Simulation summary

formula  system  functional  remark  result
a-In-Ga-Zn-O (In:Ga:Zn = 4:1:1) containing an H_i defect  174-atom cell, configuration 1, Fermi energy at the conduction band edge, ½H₂ reference  HSE06 (relaxed in HSE06)  a learned potential made the glass; not checked against measurements  site-minimum formation energy, charge +1 -1.61 eV; formation energy at the energetically preferred site for net charge -1, taking only the hydride form for the -1 state 1.03 eV
a-In-Ga-Zn-O (In:Ga:Zn = 1:3:6) containing an H_i defect  154-atom cell, configuration 7, Fermi energy at the conduction band edge, ½H₂ reference  HSE06 (relaxed in HSE06)  a learned potential made the glass; not checked against measurements; includes a lasting rearrangement of the glass  formation energy of a hydroxyl with two nearby trapped electrons at the most stable site in charge state -1 -0.10 eV
oxygen vacancy in amorphous mixed In–Ga oxide, metal ratio In:Ga = 1:5  180-atom cell, configuration 3, Fermi energy at the conduction band edge, ½O₂ reference  HISS  a learned potential made the glass; not checked against measurements  site-minimum formation energy, charge +2 3.44 eV; site-minimum formation energy, charge 0 3.11 eV
interstitial H in non-crystalline In-Ga oxide of metal ratio In:Ga = 2:1  180-atom cell, configuration 4, Fermi energy at the conduction band edge, ½H₂ reference  HISS  a learned potential made the glass; not checked against measurements; includes a lasting rearrangement of the glass  formation energy of a hydroxyl with two nearby trapped electrons at the most stable site in charge state -1 -0.11 eV
interstitial H in non-crystalline In-Ga oxide of metal ratio In:Ga = 3:1  180-atom cell, configuration 3, Fermi energy at the conduction band edge, ½H₂ reference  DFT-r2SCAN  a learned potential made the glass; not checked against measurements  site-minimum formation energy, charge +1 -1.49 eV; formation energy at the energetically preferred site for net charge -1, taking only the hydride form for the -1 state 1.35 eV
oxygen vacancy in amorphous mixed In–Zn oxide, metal ratio In:Zn = 1:1  162-atom cell, configuration 3, Fermi energy at the conduction band edge, ½O₂ reference  HSE06 (relaxed in HSE06)  a learned potential made the glass; not checked against measurements  site-minimum formation energy, charge +2 1.34 eV; site-minimum formation energy, charge 0 2.58 eV
oxygen vacancy in amorphous mixed Ga–Zn oxide, metal ratio Ga:Zn = 5:1  mean across samples, EF at CBM, reservoir ½O₂  DD-PBE0  a learned potential made the glass; not checked against measurements  site-minimum formation energy, charge +2 4.59 eV; site-minimum formation energy, charge 0 2.85 eV
interstitial H in non-crystalline In-Zn oxide of metal ratio In:Zn = 1:2  156-atom cell, configuration 1, Fermi energy at the conduction band edge, ½H₂ reference  HSE06 (relaxed in HSE06)  a learned potential made the glass; not checked against measurements; includes a lasting rearrangement of the glass  formation energy of a hydroxyl with two nearby trapped electrons at the most stable site in charge state -1 0.60 eV
an O vacancy in amorphous In-Ga oxide (In:Ga = 1:1)  180-atom sample no. 6, Fermi level at the conduction band minimum, against ½O2  HSE06 (relaxed in HSE06)  a learned potential made the glass; not checked against measurements  site-minimum formation energy, charge +2 2.02 eV; site-minimum formation energy, charge 0 2.65 eV
oxygen vacancy in amorphous In–Ga–Zn–O (In:Ga:Zn = 1:2:1)  mean across samples, EF at CBM, reservoir ½O₂  DD-PBE0  a learned potential made the glass; not checked against measurements  site-minimum formation energy, charge +2 3.31 eV; site-minimum formation energy, charge 0 2.60 eV
an O vacancy in amorphous In-Ga oxide (In:Ga = 1:2)  180-atom sample no. 1, Fermi level at the conduction band minimum, against ½O2  HISS  a learned potential made the glass; not checked against measurements; corrected for the glass's own relaxation  site-minimum formation energy, charge +2 2.85 eV
interstitial H in amorphous In-Ga-Zn oxide (In:Ga:Zn = 2:1:2)  161-atom sample no. 5, Fermi level at the conduction band minimum, against ½H2  DD-PBE0  a learned potential made the glass; not checked against measurements  site-minimum formation energy, charge +1 -0.96 eV; formation energy at the energetically preferred site for net charge -1, taking only the hydride form for the -1 state 0.22 eV
an O vacancy in amorphous In-Ga-Zn oxide (In:Ga:Zn = 1:1:4)  156-atom sample no. 5, Fermi level at the conduction band minimum, against ½O2  DFT-HSE06  a learned potential made the glass; not checked against measurements  site-minimum formation energy, charge 0 2.50 eV
oxygen vacancy in amorphous mixed Ga–Zn oxide, metal ratio Ga:Zn = 1:2  156-atom cell, configuration 2, Fermi energy at the conduction band edge, ½O₂ reference  DFT-r2SCAN  a learned potential made the glass; not checked against measurements; corrected for the glass's own relaxation  site-minimum formation energy, charge 0 3.17 eV
hydrogen interstitial (H_i) in low-density amorphous InGaZnO₄, density 5.24 g/cc  mean across samples, EF at CBM, reservoir ½H₂  DD-PBE0  a learned potential made the glass; not checked against measurements  site-minimum formation energy, charge +1 -0.45 eV; formation energy at the energetically preferred site for net charge -1, taking only the hydride form for the -1 state -0.16 eV
oxygen vacancy in amorphous mixed Ga–Zn oxide, metal ratio Ga:Zn = 1:1  mean across samples, EF at CBM, reservoir ½O₂  DFT-HSE06  a learned potential made the glass; not checked against measurements  site-minimum formation energy, charge +2 3.08 eV; site-minimum formation energy, charge 0 2.91 eV
an O vacancy in amorphous In-Ga-Zn oxide (In:Ga:Zn = 10:1:1)  177-atom sample no. 5, Fermi level at the conduction band minimum, against ½O2  HISS  a learned potential made the glass; not checked against measurements  site-minimum formation energy, charge +2 2.34 eV; site-minimum formation energy, charge 0 2.35 eV
oxygen vacancy in amorphous In–Ga–Zn–O (In:Ga:Zn = 3:2:1)  174-atom cell, configuration 4, Fermi energy at the conduction band edge, ½O₂ reference  DFT-r2SCAN  a learned potential made the glass; not checked against measurements  site-minimum formation energy, charge +2 1.58 eV; site-minimum formation energy, charge 0 2.75 eV
interstitial H in non-crystalline In-Zn oxide of metal ratio In:Zn = 5:1  174-atom cell, configuration 1, Fermi energy at the conduction band edge, ½H₂ reference  HSE06 (relaxed in HSE06)  a learned potential made the glass; not checked against measurements  site-minimum formation energy, charge +1 -1.45 eV; formation energy at the energetically preferred site for net charge -1, taking only the hydride form for the -1 state 0.86 eV
a-In-Ga-Zn-O (In:Ga:Zn = 2:1:3) containing an H_i defect  162-atom cell, configuration 6, Fermi energy at the conduction band edge, ½H₂ reference  DD-PBE0  a learned potential made the glass; not checked against measurements  site-minimum formation energy, charge +1 -1.07 eV; formation energy at the energetically preferred site for net charge -1, taking only the hydride form for the -1 state 0.61 eV
oxygen vacancy in amorphous In–Ga–Zn–O (In:Ga:Zn = 5:1:6)  162-atom cell, configuration 1, Fermi energy at the conduction band edge, ½O₂ reference  DFT-HSE06  a learned potential made the glass; not checked against measurements  site-minimum formation energy, charge +2 1.30 eV; site-minimum formation energy, charge 0 2.48 eV
a-In-Ga-Zn-O (In:Ga:Zn = 2:1:1) containing an H_i defect  171-atom cell, configuration 1, Fermi energy at the conduction band edge, ½H₂ reference  DFT-HSE06  a learned potential made the glass; not checked against measurements  site-minimum formation energy, charge +1 -1.10 eV; formation energy at the energetically preferred site for net charge -1, taking only the hydride form for the -1 state 0.75 eV
interstitial H in non-crystalline In-Zn oxide of metal ratio In:Zn = 1:3  153-atom cell, configuration 7, Fermi energy at the conduction band edge, ½H₂ reference  DD-PBE0  a learned potential made the glass; not checked against measurements  site-minimum formation energy, charge +1 -1.15 eV; formation energy at the energetically preferred site for net charge -1, taking only the hydride form for the -1 state 0.63 eV; formation energy of a hydroxyl with two nearby trapped electrons at the most stable site in charge state -1 0.19 eV
interstitial H in amorphous In-Ga-Zn oxide (In:Ga:Zn = 3:1:1)  168-atom sample no. 3, Fermi level at the conduction band minimum, against ½H2  DFT-r2SCAN  a learned potential made the glass; not checked against measurements  site-minimum formation energy, charge +1 -1.39 eV; formation energy at the energetically preferred site for net charge -1, taking only the hydride form for the -1 state 1.30 eV